First-principles data

Within RPBE on r2SCAN geometries, K impurity in IrSi (iridium monosilicide) (Pnma) (rich limits set by the pure elements or spontaneous vacancies, ignoring other compounds) (remark: the same calculation in r2SCAN missed its lab check; may not be converged with the cell's size; this route is in doubt) is found to have an equilibrium activation energy for diffusion by the Si vacancy mechanism, relative to its most stable site (Ir-rich limit) of 2.06 eV and an equilibrium E_a for Si-vacancy-assisted diffusion from the ground-state site, Si-rich of 5.38 eV.
Within DFT (r2SCAN), bcc W Σ3 (112)[11̄0] symmetric tilt grain boundary containing Al solute (substituting on the most open W site, one solute atom per 0.74 nm²) (remark: this method missed its lab check) is found to have an energy change on moving the solute from a substitutional site in bulk W to the segregation site of 0.08 eV.
Tantalum at the zirconium position paired with nitrogen at the oxygen position (Ta_Zr–N_O) in monoclinic zirconium dioxide (P2₁/c) (charge -1, spin 1/2, on the O site with 4 Zr at a mean 2.21 Å, about C1 symmetry, nucleus: O with 3 Zr at 2.15 to 2.28 Å and 1 Ta at 2.26 Å, 2.26 Å from the atom with the most spin) was studied in hybrid DFT (HSE06), where its principal component of A(¹⁷O) with the smallest absolute value equals 2.86 MHz, its ¹⁷O HFC principal value A_ii (second largest in magnitude) equals 4.36 MHz, its oxygen-17 hyperfine interaction tensor eigenvalue farthest from zero equals -5.81 MHz and its core spin-polarisation contribution to A_iso(¹⁷O) equals 1.24 MHz.
the gas-phase dissociative ionization e⁻ + Mg(NEtMe)2 → Mg(NEtMe) + NEtMe⁺ (rearranged) + 2 e⁻ was studied in B2GP-PLYP-D3(BJ)//ωB97X-D3(BJ) (remark: not checked against measurements), where its thermochemical threshold at 0 K equals 8.14 eV.
The band of the antisymmetric deformation of CH3 bonded to N (4 modes per cell) at the reacting site after the step SiMe3(NMe2) → SiMe3* + NMe2* on clean p(2×2)-reconstructed Ge(100) surface with asymmetric dimers (1.3 nm² cell) was studied in r2SCAN+rVV10 (remark: the product may have lower forms), where its ω_harm (intensity-weighted mean) equals 1469 cm-1 and its harmonic wavenumber with deuterium substituted for hydrogen equals 1058 cm-1.
A Zn atom (bonded to 4 O; 3.53 Å from the defect) at interstitial H (charge -1; as H on metal; nearest metals Zn at 1.8 Å, In at 2.0 Å, Zn at 2.8 Å, Zn at 3.0 Å and In at 3.0 Å) in amorphous In-Zn oxide (In:Zn = 1:2) was studied in LAK on r2SCAN geometries (remark: such values missed their lab check; a learned potential made the glass; usually not the lowest form at this charge), where its ⁶⁷Zn NQCC (C_Q) equals -15.0 MHz.
Within rev-vdW-DF2, a bilayer of ZrSSe (S-Zr-Se from the bottom) on GaSe in AbbA BaC stacking (sites lettered from the bottom, anions in capitals, strained to a common lattice) (remark: not checked against measurements) is found to have a VBM relative to the vacuum level above of -6.052 eV and an E_CBM − E_vac (top side) of -5.365 eV.
Tungsten at the hafnium position paired with carbon at the oxygen position (W_Hf–C_O) in monoclinic hafnia (charge 0, on the O site with 3 Hf at 2.04 to 2.14 Å, atom: C with 1 W at 1.77 Å and 2 Hf at 2.20 to 2.26 Å, part of the defect) was studied in DFT (r2SCAN), where its ground-state Bader charge of C equals -1.20 e.
Within rev-vdW-DF2//r2SCAN+rVV10, the etch step (*O)SiF3 + *Si-F → *O-*Si + SiF4(g) (SiF4 leaving, with a neighbour's F; once the site has reacted with 1 HF) on α-quartz SiO2(0001) with 9.7 F per nm² (1.44 nm² cell) (remark: r2SCAN+rVV10 missed its lab check on desorption) is found to have a ΔE for the reaction giving separated products of 2.45 eV.
polar orthorhombic (Pca21) HfO2 with Sr on 3.12% of the cation sites and Nb on 6.25% of the cation sites (stress-free, one quasi-random Hf29Nb2SrO64 cell, single domain, axis 1 the long one and 3 along the polarization as counted from fluorite) was studied in DFT (LDA) (remark: not checked against measurements), where its C44 equals 92 GPa, its C55 equals 97 GPa and its C66 equals 138 GPa.
Within PBEsol on rescaled r2SCAN geometries, an isolated [100] wire in vacuum, 1.57 nm in diameter, of TiSi₂ (titanium disilicide) (Fddd) (with a the shortest axis and c the longest, 66 atoms per repeat, as Ti22Si44) (remark: this method missed its lab check on elements' work functions; partly reconstructed from the ideal cut) is found to have a WF of 4.31 eV.
Within DFT (r2SCAN), silicon at the zinc position paired with magnesium at the zinc position (Si_Zn–Mg_Zn) in ZnO (zinc oxide) (charge +2, Cs symmetry) (remark: further local modes may be missing) is found to have a ⟨d(Si–O)⟩ over 4 O neighbors of the defect Si of 1.663 Å, a ⟨d(Mg–O)⟩ over 3 O neighbors of the defect Mg of 1.947 Å and a net μ_spin of 0 Bohr magnetons.
Within PBE0-D3(BJ) on r2SCAN+rVV10 geometries, one triplet O2 molecule in Ta₃N₅ (amorphous) (at one cell's lowest site, centred 1.89 Å from the nearest atom of the undisturbed glass, closest contact O to N 2.27 Å) (remark: not checked against measurements; a learned potential made the glass; bonds of the glass change; the search can miss sites where the gas takes an electron or reacts; for the intact gas, which may also react with the glass; the gas is partly an ion, which semilocal DFT favours; some of the gas's spin passes to the glass) is found to have an E(host + dissolved gas) − E(host) − E(free gas) of 1.29 eV.
EtOH adsorbed on bare α-Al2O3(1-102) (coverage 0.82 per nm², intact) was studied in r2SCAN+rVV10, where its adsorption energy (negative if bound) equals -1.94 eV.
Within binary-encounter-Bethe (BEB) theory on Hartree-Fock orbitals with an ωB97M-V threshold, gaseous TiF2Cl (name: chlorodifluorotitanium) (remark: not checked against measurements) is found to have an electron-impact total ionization cross section (TICS) at 70 eV of 7.46 Å² and an electron-impact total ionization cross section (TICS) at 100 eV of 7.67 Å².
Within PBEsol ΔSCF on r2SCAN+rVV10 geometries, a surface O atom (bonded to 2 Pt, and to Ru of the adsorbate; 0.3 Å above the adsorbate-free surface's top heavy atom) beside the adsorbed product of the step Ru(dmbd)(CO)3 → Ru(dmbd)(CO)2* + CO* (dmbd = 2,3-dimethylbutadiene) on Pt(111) surface with a 1/4 ML (2×2) oxygen overlayer in fcc hollow sites (coverage 0.94 per nm²) (remark: its lab check passed, but had no case like this; the program warned about the relaxation's electronic state; the product may have lower forms) is found to have a binding energy of the O 1s photoemission line (zero at the Fermi level, calibrated using one measured line) of 529.94 eV.
the transition state for diffusion of B into the Mo/Si-terminated tetragonal MoSi2(110) surface (1.9 B atoms/nm², between its most stable site up to 2.15 Å deep and that 2.15 to 4.3 Å deep) was studied in rev-vdW-DF2 (remark: the saddle leads to a state with a displaced host atom), where its lower of the two B vibrational frequencies perpendicular to the path (host atoms fixed) equals 432 cm-1 and its wavenumber ν̃ of the higher of two localised B modes across the path in a static lattice equals 697 cm-1.
The etch step Cl2(g) → Cl (held as an anion, near the surface but with no covalent bond to it) + Cl (on the site's own Si and its neighbour Ge), with the surface's Si-Ge parted (the first reaction of Cl2 near the Si-Ge back bond of (*Ge)2(*GeCl)SiCl; Ge in place of three of the site's Si neighbours) on Cl-terminated Si(100)-(2×1) (one Cl per dimer atom) (1.18 nm² cell) was studied in r2SCAN+rVV10 (remark: not checked against measurements), where its adsorption energy E_ads before reaction (negative = exothermic) equals -0.21 eV and its reaction energy from separated reactants to product equals -0.17 eV.
One Ar atom in ZrSiO₄ (amorphous) (at one cell's bottleneck, in a ring of 5 Zr, 4 Si and 9 O atoms, centred 1.83 Å from the nearest atom of the undisturbed glass, closest contact Ar to O 2.57 Å) was studied in PBE0-D3(BJ) on r2SCAN+rVV10 geometries (remark: not checked against measurements; a learned potential made the glass; bonds of the glass change), where its activation energy of permeability (peak of the lowest-barrier path across the glass, gas-phase reference) equals 1.76 eV and its energy barrier for diffusion along the easiest path through the glass (highest point minus lowest-energy site) equals 1.37 eV.
Within DFT (r2SCAN), heavily zinc-doped InAlP₂ (P-4m2) with 12.5% aluminum-site substitution (1.4×10²¹ cm⁻³) (ordered alloy, periodic array of neutral dopants, at the undoped r2SCAN lattice, no spin-orbit coupling) (remark: not checked against measurements) is found to have a VBM energy of the doped crystal relative to the pristine VBM, after alignment at the host cores of 0.131 eV, a spectral weight P_Km(k) of the valence band edge state of 95 %, a Zn-projected weight of the valence-band edge of 2.6 %, a doping-induced conduction band edge shift (aligned at the host cores) of 0.125 eV, a band-unfolding weight of the CBM state of 98 % and a Zn character of the CBM of 1.8 %.
Within PBE0-D3(BJ)//ωB97X-D3(BJ), dissociative ionization of gaseous GaCl₂(NiPr₂) to GaCl₂⁺ + NiPr₂ + 2e⁻ by electron impact (remark: not checked against measurements) is found to have a thermochemical threshold at 0 K of 11.18 eV.
An In atom (with a share of the trapped electrons; neighbours O at 2.04, 2.12 and 2.29 Å; nearest metal In at 3.03 Å; 1.57 Å from the defect) at an O vacancy (charge 0; the missing O was bonded to 3 In; nearest metals In at 1.6 Å, In at 1.9 Å, In at 2.1 Å, In at 3.6 Å and In at 3.6 Å) in amorphous InZnO_x (In/Zn = 5/1) was studied in DFT (r2SCAN) (remark: a learned potential made the glass), where its change in atomic-sphere s occupancy Δn_s (same atom, with the defect minus without) equals 0.12.
Within RPBE-D3//r2SCAN+rVV10, SiHMe3 adsorbed on hydroxylated bixbyite Y2O3(111), with 3.1 bridging OH per nm² (coverage 0.52 per nm², reacted: split into SiC3H9 (on O) and H (on Y), 1 Si-H bond opened) (remark: not checked against measurements; other products may be lower) is found to have a reactive chemisorption energy, gas-phase reference (negative = exothermic) of -0.97 eV.
Within r2SCAN+rVV10, H₂O₂ on clean β-Si₃N₄(0001) (coverage 0.67 per nm², reacted: split into 2 × OH (on Si), 1 O-O bond opened) (remark: not checked against measurements; the surface is metastable, as it has a lower form; other products may be lower) is found to have a reactive chemisorption energy, gas-phase reference (negative = exothermic) of -6.72 eV.